DFT results

| Crystal | Space group | Case | Theory | Remark | Result | lab value |
|---|---|---|---|---|---|---|
| Ba3NiO4 | R-3c, no. 167 | rhenium-for-nickel substitution (Re_Ni), 1/4 substitution | PBEsol+U | - | net spin magnetisation per cell 7 Bohr magnetons; largest on-site spin moment 1.525 Bohr magnetons | - |
| AlMn | Pm-3m, no. 221 | - | HSE06 | - | density of electronic states g(E) within roughly 0.4 eV on either side of the Fermi level 0.328 states/eV per atom; spin polarisation of the electronic states near the Fermi level -56.40 %; largest on-site spin moment 3.900 Bohr magnetons | AlMn (τ, P4/mmm): ordered moment = 1.94 μB (for Mn) |
| perovskite KO3Ta | - | tungsten-for-tantalum substitution (W_Ta), 1/8 substitution | PBEsol | doubtful | net spin magnetisation per cell 0.324 Bohr magnetons; largest on-site spin moment 0.045 Bohr magnetons | - |
| Al4MnPd3 | P4/mmm, no. 123 | (110) slab, 4.2 Å thick film | PBEsol | - | net magnetic moment μ 0.43 μB/atom | - |
| C7MoNb4Ta2 | R-3m, no. 166 | tin-for-tantalum substitution (Sn_Ta), 25% Sn doping | BEEF-vdW | - | density of electronic states g(E) within roughly 0.4 eV on either side of the Fermi level 0.362 states/eV per atom | - |
| MoNTa | P4/nmm, no. 129 | (110) slab, 10.8 Å thick film | HSE06 | - | theoretical Eg 0.00 eV | - |
| Lu6O12Ru | R-3, no. 148 | - | HSE06 | doubtful: the run may have ended in a false, metastable or unconverged electronic or spin state | density of electronic states g(E) within roughly 0.4 eV on either side of the Fermi level 0.309 states/eV per atom; spin polarisation of the electronic states near the Fermi level 61.50 % | - |
| Na2Cu2ZrS4 | C2/m | (001) surface, 6.5 Å film | r2SCAN | - | electron affinity (EA) 2.41 eV | - |